Simulation summary

* GeSb2SeTe3, neutral selenium-on-antimony antisite (site 1 of 2) in a sheet, 28-atom cell: LDA computed highest occupied to lowest unoccupied eigenvalue gap 0.000 eV
* GaAlPSb in P3m1, substitutional zinc impurity at the gallium site, 1 in 9: PBE computed highest occupied to lowest unoccupied eigenvalue gap 0.000 eV
* Mo2SeTe3 in Pmm2, substitutional phosphorus impurity at the tellurium site (site 1 of 3), 1 in 12: rev-vdW-DF2 computed highest occupied to lowest unoccupied eigenvalue gap 0.000 eV
* GaAlAs2 in P3m1, neutral missing aluminum atom (site 1 of 2), under +2.4% of biaxial strain in the (0001) plane, 32-atom cell: PBE (remark: doubtful: the moment doesn't fit the electron count, so bands are partly filled on this k-mesh) computed highest occupied to lowest unoccupied eigenvalue gap 0.000 eV